monoclinic ZrO2 [P21/c], Pd on Zr's site, charge +1, spin 1/2, about C1 symmetry, nucleus: Zr with 7 O at 2.03 to 2.39 Å, 2.39 Å from the atom with the most spin / DD-PBE0 on HSE06 geometries (remark: hardly checked against measurements for such a metal; a lower, rearranged state exists; the isotropic part lacks core polarization) / Zr-91 spin-dipolar hyperfine constant A_dip (A∥ = A_iso + 2A_dip): 0.38 MHz